Computed values

According to r²SCAN+rVV10+SOC, a 2D form of WSTe (R3m) (4L) has a hole eff. mass (directional harmonic avg.) of 0.495 m0. At the HISS level, Sc3PdGa2 (P4/mmm) shows a computed E_gap of 0.00 eV. At the HSEsol level, tin substituting for gallium (next to 1 Ga and 3 Te) in a sheet of ordered GaTe₀.₅S₀.₅ (substitution level 1/18) (remark: doubtful) shows an electron affinity χ of 3.74 eV. According to HISS, Ge substituting for C in CuC2N3 (Cmcm) (1 in 12) has a computed maximum gap around the Fermi energy of 2.134 eV and a computed energy gap between occupied and unoccupied states of 2.134 eV. At the hybrid DFT (HSE06) level, a neutral Ru vacancy (site 2 of 3) in Y2Ru3CoSi4 (P-4m2) (30-atom cell, from the pure elements) (remark: doubtful: it includes the strain energy of another functional's geometry) shows an E_f of 2.93 eV. According to DFT (r2SCAN), In2AlPAs2 (I-4m2) has a computed min. direct gap of 1.119 eV. At the hybrid DFT (HSE06) level, ScY₁₅Si₁₆ (Fmm2) shows a density of states within about 0.4 eV of the Fermi energy of 0.410 states/eV per atom. At the rev-vdW-DF2 level, Cd3HgO4 (Pmmm) shows a reflectance R at λ = 589 nm of 26.11 %, an index of refraction at 589 nm of 2.815, an imaginary refractive index (589 nm) of 0.828, an index of refraction at 193 nm of 1.584 and an imaginary refractive index (193 nm) of 1.294.